Calculated properties

[GAM] cubic pyrochlore calcium pyrotantalate, at 5 GPa: wavenumber of the lowest-lying optical phonon at the Brillouin zone centre (negative if imaginary) = -38.92 cm^-1, average electronic part of the relative permittivity = 4.829, static refractive index n(0) averaged over directions = 2.197, birefringence Δn (n_e − n_o) = 0.000